Simulation summary

Crystal, Symmetry, Theory, Result
Mg₂IrPt, "P4/mmm, tetragonal", DFT (r2SCAN), mean Bader basin volume V_Bader of Mg 4.9 Å3; mean Bader basin volume V_Bader of Ir 25.2 Å3; mean Bader basin volume V_Bader of Pt 25.1 Å3
K₂PbNpS₄, "P2/m, monoclinic", r²SCAN+rVV10, net magnetic moment μ 0.0 μB/atom